Q: What does HISS give for N on O's site with added H near the interface of amorphous Al2O3 on ZnO(11-20) (distance from interface 1 into the ZnO: 2.3 Å) (remark: one site in one model; the passivant doesn't stay bonded at the defect; an unsure charge correction; the same calculation in HSE06 missed its lab check)?
A: The Fermi level position above the ZnO VBM where the stable charge state changes between +4 and +3 is 0.73 eV.